Formula & Symmetry & System & Method & Result \\
\hline
Al4 Ge1 Hf1 O10 & No. 38 & - & r2SCAN+D3(BJ) & calculated lowest direct band-gap energy E_dir 4.773 eV \\
Al1 In1 Pd2 & No. 123 & - & MACE-MPA-0 (machine-learned potential) & incompressibility 120 GPa \\
InTe & Fm-3m & - & r2SCAN+SOC & density of states within about 0.2 eV of the Fermi energy 0.490 states/eV per atom; mean carrier speed at the Fermi energy 9.211 10⁵ m/s \\
Ag1 Cl4 Cs5 & No. 139 & +1.6% uniaxial strain parallel to [001] & DFT (PBEsol) & E(ε) − E(0) 0.879 meV per atom; stress along the uniaxial loading direction (positive for tension) 0.397 GPa \\